Calculated properties

We ran MACE-MPA-0 (machine-learned potential) on the NiRu (10-10) surface (R-3m, No. 166) (d_slab = 3.8 Å) and found that its surface energy is 2.28 J/m2.

We ran LDA on the SnPb2Se3 (11-20) surface (P-3m1, No. 164) (d_slab = 4.3 Å) (remark: doubtful: it includes the strain energy of another functional's geometry) and found that its surface energy is 0.34 J/m2.

When the D1a Ni4W (110) surface (d_slab = 8.0 Å) is calculated with SevenNet-0 (machine-learned potential), the surface energy is 2.28 J/m2.

When a (001)-oriented surface of CrF2 (chromous fluoride) (P2_1/c, No. 14) (d_slab = 7.1 Å) is calculated with PBE, the surface energy is 0.89 J/m2.

We ran PBEsol on the Be4CdSe5 (100) surface (I-4m2, No. 119) (d_slab = 7.4 Å) and found that its surface energy is 0.50 J/m2.

We ran LDA on the B27-titanium monoboride (001) surface (d_slab = 6.7 Å) and found that its surface energy is 3.56 J/m2.

We ran r2SCAN on a (0001)-oriented surface of heazlewoodite (trinickel disulphide) (d_slab = 9.3 Å) (remark: doubtful: it includes the strain energy of another functional's geometry) and found that its surface energy is 1.44 J/m2.

We ran r²SCAN+SOC on the Nb4CN2 (100) surface (I-4m2, No. 119) (d_slab = 8.8 Å) (remark: doubtful: it includes the strain energy of another functional's geometry) and found that its surface energy is 1.72 J/m2.

We ran PBEsol on the (11-20) surface of 2H-CuAlO2 (P63/mmc) (4.3 Å film) and found that its surface energy is 1.58 J/m2.

When the AlPdHf (110) surface (F-43m, No. 216) (d_slab = 4.3 Å) is calculated with AM05 (remark: doubtful: it includes the strain energy of another functional's geometry), the surface energy is 1.82 J/m2.

When the (100) surface of Li3AlGa2O6 (C2/m) (4.2 Å film) is calculated with MACE-MPA-0 (machine-learned potential), the surface energy is 1.93 J/m2.

When the (100) surface of MnFeNi2 (I-4m2) (3.6 Å film) is calculated with MACE-MPA-0 (machine-learned potential), the surface energy is 1.93 J/m2.

When the AgAu (11-20) surface (R-3m, No. 166) (d_slab = 5.9 Å) is calculated with EAM (force field), the surface energy is 1.12 J/m2.

When the B2 TiCo (110) surface (d_slab = 4.2 Å) is calculated with MEAM (force field), the surface energy is 2.53 J/m2.

We ran PBEsol on the RuGe (110) surface (Pm-3m, No. 221) (d_slab = 17.0 Å) and found that its surface energy is 1.55 J/m2.

When the (100) surface of RhCuAl4 (I422) (5.9 Å film) is calculated with PBE (remark: doubtful: it includes the strain energy of another functional's geometry), the surface energy is 1.52 J/m2.

When the CdKSb (100) surface (P4/nmm, No. 129) (d_slab = 9.6 Å) is calculated with RPBE, the surface energy is 0.30 J/m2.

When the (010) surface of TiO2 (Pnma) (5.6 Å film) is calculated with Buckingham (force field), the surface energy is 0.71 J/m2. In the lab, TiO2 (rutile, P42/mnm) shows a mean surface energy of 2.2 J/m² (calorimetry).

We ran PBE+D3 on the Si2CN4 (100) surface (Aea2, No. 41) (d_slab = 5.5 Å) (remark: doubtful: it includes the strain energy of another functional's geometry) and found that its surface energy is 1.34 J/m2.

We ran PBEsol on the (100) surface of ZrTiGe2Si2 (C2) (4.4 Å film) and found that its surface energy is 1.49 J/m2.

When the ordered Mg0.5Zn0.5O (010) surface (Cm, No. 8) (d_slab = 6.5 Å) is calculated with PET-OMat-S (machine-learned potential), the surface energy is 1.12 J/m2.

We ran LDA on the Ti2N2O (010) surface (Cc, No. 9) (d_slab = 5.1 Å) (remark: doubtful: it includes the strain energy of another functional's geometry) and found that its surface energy is 1.66 J/m2.

We ran r2SCAN on the WZ indium monoarsenide (10-10) surface (d_slab = 14.9 Å) and found that its surface energy is 0.50 J/m2. Measurements on InAs (F-43m) find a surface energy of 0.43 J/m² (single crystal, (110) face, indentation).

When the (010) surface of PdSeS (P21/c) (8.5 Å film) is calculated with PBEsol, the surface energy is 0.62 J/m2.